Simulation summary

- perovskite BaTiO3 with 1 Y for Ti and 1 interstitial H in 8 formula units, lowest arrangement found, stress-free, space group P1, pseudocubic axes a ≤ b ≤ c, single domain at 0 K and fixed strain: r2SCAN+rVV10 with PBEsol's Born charges and ε∞ (remark: this method missed its lab check; the cell is polar, so this may be a frozen ferroelectric's response) lowest principal static permittivity 22.0, middle principal static permittivity 32.4, highest principal static permittivity 44.9
- alpha-Al2O3 (space group R-3c), Re on Al's site, charge -1, spin 1/2, about C1 symmetry: PBEsol on HSE06 geometries net spin on all the Al atoms 0.03 electrons, net spin on all the O atoms 0.23 electrons, net spin on all the Re atoms 0.74 electrons
- Pd substituting for one Si atom at a depth of 4.5 Å in Mo/Si-terminated tetragonal MoSi2(110): RPBE on rescaled rev-vdW-DF2 geometries (remark: the same calculation in rev-vdW-DF2 missed its lab check on pure metals) substitution energy (Pd taken from solid Pd, Si returned to solid Si) 2.27 eV
- saturated GaN(10-10) with one Ga–NH2 bond per topmost Ga and one N–H bond per topmost N, band of the scissor of NH2 bonded to Ga (one mode per cell) at the reacting site after the step N-H* + SiMe3(NMe2) → N-SiMe3* + HNMe2, 1.0 nm² cell: r2SCAN+rVV10 (remark: not checked against measurements; the product may have lower forms) infrared intensity (per cell, field normal to the surface) 3.0 km/mol
- (101) surface of α-cristobalite SiO2 with 4.9 fluorine atoms per square nanometer, etch step (*O)3SiF + HF(g) + NH3(g) → (*O)2SiF2 + *OH + NH3(g) (HF breaking the Si-O back bond, with NH3 as the proton's relay), 1.63 nm² cell: rev-vdW-DF2//r2SCAN+rVV10 (remark: r2SCAN+rVV10 missed its lab check on barriers; a higher saddle may lie on the way; the saddle covers only a later part of the step; the saddle covers only part of the step) reverse barrier (from the adsorbed products) 0.44 eV
- MoCl5 on anatase TiO2(101) with a fluorinated surface of 5.2 terminal F and 5.2 bridging F per nm², coverage 0.86 per nm², intact: RPBE-D3//r2SCAN+rVV10 (remark: not checked against measurements; the gap nearly closes, so it's sensitive to the cell and method) adsorption energy (negative if bound) -0.56 eV
- surface-fluorinated monoclinic HfO2(001) bearing 7.6 bridging fluorine atoms per square nanometer, N atom (bonded to 2 C and Hf, and to Hf of the surface; one of 2 alike) of intact adsorbed Hf(NMe2)4, coverage 0.95 per nm²: r2SCAN ΔSCF on r2SCAN+rVV10 geometries (remark: its lab check passed, but had no case like this; one of several forms of this termination; the surface is metastable, as it has a lower form) core-level N 1s binding energy (from the vacuum level of the adsorbate-free surface, calibrated to one measured line) 403.56 eV
- boron nitride (BN) (space group F-43m, #216), V_B–H_i pair, charge +1, spin 3/2, about C3v symmetry, nucleus: N with 4 B at 1.57 Å, 2.41 Å from the atom with the most spin, mean of 3 alike: HSE06 (remark: a state with opposed spins is lower; not HSE06's ground state) principal ¹⁴N hyperfine value (smallest in size) 1.29 MHz, principal ¹⁴N hyperfine value (middle in size) 1.32 MHz, principal ¹⁴N hyperfine value (largest in size) 5.25 MHz, core-polarization part of the isotropic ¹⁴N hyperfine coupling -1.22 MHz
- non-crystalline Ga-Zn oxide of metal composition Ga:Zn = 2:1, Ga atom (bonded to 4 O; 3.76 Å from the defect) at an O vacancy holding two H (charge 0; as two H on metals; the missing O was bonded to 2 Ga and 2 Zn; nearest metals Ga at 2.2 Å, Ga at 2.4 Å, Zn at 2.5 Å, Zn at 2.6 Å and Ga at 3.6 Å): r2SCAN (remark: such values missed their lab check; a learned potential made the glass) quadrupole coupling C_Q of ⁷¹Ga 12.2 MHz, field-gradient asymmetry η 0.70
- IrO2 (space group P42/mnm), N trapped at a vacancy of O, N next to 3 Ir and 1 O, including the vacancy's formation, N taken from NH3 with release of H2, removed O referred to the pure element: PBEsol on rescaled r2SCAN geometries (remark: not checked against measurements) solution energy (without zero-point energy) 2.94 eV, solution energy (with zero-point energy from r2SCAN) 2.56 eV
- gas-phase dissociative electron attachment e⁻ + PtCpMe3 → PtCpMe2 + CH3⁻: PBE0-D3(BJ)//ωB97X-D3(BJ) (remark: not checked against measurements) thermochemical threshold energy at 0 K 2.24 eV
- gaseous Mo(allyl)(CO)2, name: (allyl)dicarbonylmolybdenum: CCSD(T)//ωB97X-D3(BJ) (remark: not checked against measurements) anion vertical detachment energy 2.24 eV
- non-crystalline Ga-Zn oxide of metal composition Ga:Zn = 1:5, O atom (bonded to 4 Zn at 1.91 to 2.05 Å), defect-free, quenched sample 7: r2SCAN (remark: such values missed their lab check; a learned potential made the glass) quadrupole coupling C_Q of ¹⁷O -2.14 MHz, field-gradient asymmetry η 0.72
- added Mo atom in a-SiCN:H (H content 21 at.%), charge +3, Fermi level at mid-gap, mean over cells' lowest sites: r2SCAN+rVV10 on r2SCAN geometries (remark: not checked against measurements; the glass is a bond-switching model; the guest binds to a flaw of the glass in some cells; the glass settled further in some cells) solution energy (against bulk Mo) 4.44 eV, solution energy (against a free Mo atom) -1.55 eV
- bare (111)-oriented iridium surface, C atom (in C7H9; bonded to H and 2 C, and to Ir of the surface; C-C 1.44 to 1.48 Å, C-surface Ir 2.19 Å; one of 3 alike) of the adsorbed product of the step Ru(EtCp)2 → Ru(EtCp)* + EtCp*, coverage 0.98 per nm²: RPBE ΔSCF on r2SCAN+rVV10 geometries (remark: not checked against measurements; the product may have lower forms) core-level C 1s binding-energy shift (relative to C bonded to H, 2 C and Ru in gaseous Ru(EtCp)2, the lower in binding energy of 2 such, after adding the adsorbate-free surface's work function) -0.11 eV
- gas-phase dissociative ionization e⁻ + ZrCl3(hmds) → ZrCl2(hmds)⁺ (rearranged) + Cl + 2 e⁻, hmds: bis(trimethylsilyl)amido: r2SCAN-D4//ωB97X-D3(BJ) (remark: not checked against measurements) thermochemical threshold energy at 0 K 10.58 eV
- amorphous La2Si2O7, reaction Si-O + HCl → Si-Cl + H-O of one molecule with one Si-O bond, lowest found in a search over such bonds: PBE0-D3(BJ) on r2SCAN+rVV10 geometries (remark: the same calculation in r2SCAN+rVV10 missed its lab check on reaction energies; a learned potential made the glass; the search is unsure in glasses with a metal; includes a lasting rearrangement of the glass) reaction energy (from the free gas and the empty glass, negative if favourable) -0.09 eV
- titanium monosilicide (TiSi) (space group Pnma, #62), Mo_Ti center, rich limits set by the pure elements or spontaneous vacancies, ignoring other compounds: PBEsol on r2SCAN geometries (remark: not checked against measurements) solution energy (Ti-rich, Mo from bulk Mo) 1.02 eV, solution energy (Si-rich, Mo from bulk Mo) -0.69 eV
- elementary step SiH3Cl* → SiH2Cl* + H* on tetragonal WSi2(112) (Si termination) with N(CH3)2 pre-adsorbed at 4.0 per nm², 1.24 nm² cell: r2SCAN+rVV10//rev-vdW-DF2 (remark: the same calculation in rev-vdW-DF2 missed its lab check on clean surfaces' barriers; the clean surface's value is doubtful; it binds differently on the clean surface) energy of the transition state less that on the clean surface, both relative to the gas 0.38 eV
- non-crystalline Ga-Zn oxide of metal composition Ga:Zn = 1:2, mean spectrum of 56 random O atoms, defect-free, 1 eV broadening, energy scale calibrated to ZnO's measured peak: r2SCAN with a full core hole (remark: such values missed their lab check; a learned potential made the glass) onset of the O K-edge absorption (where the cross-section reaches 0.25 Mb) 532.40 eV, centroid of the O K-edge absorption (over 528 to 548 eV) 538.67 eV, peak energy of the O K-edge absorption (the only peak) 534.8 eV
- a-InGaZnO (In:Ga:Zn = 2:1:1), O atom (bonded to 2 In and 1 Zn; 3.44 Å from the defect) at an O vacancy with one H 3.4 Å away (charge -1; as H on metal; the missing O was bonded to 3 In and 1 Zn; the metals nearest to the vacant site are Ga at 1.6 Å, In at 1.7 Å, In at 2.4 Å, Zn at 3.0 Å and In at 3.6 Å): r2SCAN (remark: not checked against measurements; a learned potential made the glass; metals trap two of the electrons, and in HSE06 such forms are almost never as stable as charge +1; without the cell's charged background, about 0.2 eV higher per unit of positive charge; with the core hole its sign may differ) initial-state O 1s binding-energy shift (relative to its element's mean in the defect-free film) -0.12 eV, initial-state O 1s binding-energy shift (relative to the same atom without the defect) -0.08 eV
- ligand-exchange pathway from SiF4 + SiCl4 to SiClF3 + SiCl3F in the gas phase: r2SCAN-D4//ωB97X-D3(BJ) (remark: not checked against measurements) reaction enthalpy at 298 K 1.3 kJ/mol
- reaction HfBr4(g) + 3/2 (CH3)3CNH2(g) → HfN(s) + CH3C(CH2)CH3(g) + 1/2 CH3C(CH3)NH(g) + 1/4 C2H4(g) + 4 HBr(g): RPBE//rev-vdW-DF2 (remark: this method missed its lab check, putting depositions too far uphill) electronic reaction energy 4.43 eV, reaction free energy with each gas at 1 bar (200 °C) 1.71 eV, reaction free energy with each gas at 1 bar (300 °C) 1.26 eV, reaction free energy with each gas at 1 bar (400 °C) 0.82 eV
- monoclinic gallium sesquioxide, Ti_Ga–H_i pair, charge +1, at a 6-fold site of Ga, C1 symmetry: HSE06 at r2SCAN's lattice bond length H-O (at the defect) 0.978 Å, distance H···O (to the nearest acceptor that the defect's H faces) 1.903 Å